Simulation summary

CuYS2 in R-3m by r2SCAN+rVV10 shifted to the HSE06 gap → refractive index at 589 nm (across c) 2.28, refractive index at 589 nm (along c) 2.45
Ag2Y2Se3S in Cm by HSE06 hybrid DFT → computed band gap 1.8 eV
In3Ni2Ba in Cmcm by r2SCAN meta-GGA → mean Bader charge (Ba) 1.13 e, mean Bader charge (Ni) -0.44 e, mean Bader charge (In) -0.08 e
Th6C3N2H in C2/m by r2SCAN meta-GGA → interband ε2 (0.5 eV) 78, interband ε2 (0.75 eV) 43, interband ε2 (1 eV) 16, interband ε2 (1.25 eV) 9.2, interband ε2 (1.5 eV) 7.5, interband ε2 (2 eV) 7.3
La2AgAs in Cmcm by r2SCAN+rVV10 → energy of formation -0.9 eV/atom
Co2Nd2SiC in Immm by r2SCAN meta-GGA → interband ε2 (3 eV) 8.1, interband ε2 (5 eV) 9.5
HfSc5N6 in C2/m by r2SCAN meta-GGA → elastic constant (C46) -5.0 GPa
ScHf2NbC4 in P2/m by r2SCAN meta-GGA → elastic constant (C44) 187 GPa, elastic constant (C55) 191 GPa, elastic constant (C66) 183 GPa, elastic constant (C15) -15.6 GPa, elastic constant (C25) 11.6 GPa, elastic constant (C35) -2.7 GPa
Tl2HfSb2O6 in C2/m by r2SCAN+rVV10 → mean electron mass 0.39 m_e
ZnNb6Te8 in P-3 by r2SCAN meta-GGA → interband ε2 (0.5 eV) 6.9, interband ε2 (0.75 eV) 5.2, interband ε2 (1 eV) 8.9, interband ε2 (1.25 eV) 17, interband ε2 (1.5 eV) 14, interband ε2 (2 eV) 19
Hf2Na6O7 in P-1 by r2SCAN meta-GGA → electrons per atom (filled shells, Hf 5d) 1.8, band centre from the valence band top (filled shells, Hf 5d) -2.43 eV, electrons per atom (filled shells, O 2p) 5.1, band centre from the valence band top (filled shells, O 2p) -1.39 eV
Cs3V4O14Te2Cl in Pnnm by r2SCAN+U shifted to the HSE06 gap → refractive index at 589 nm (along a) 1.89, refractive index at 589 nm (along b) 1.91, refractive index at 589 nm (along c) 1.98